DFT results

[DSH] CdZn2In2O6 (R3m), -1.5% biaxial strain in the (11-20) plane: calculated energy band gap = 2.97 eV
[DD-PBE0+SOC] AcHgO6I (P312), (0001) plane strained biaxially by +3%, remaining dimensions unchanged: calculated energy band gap = 3.52 eV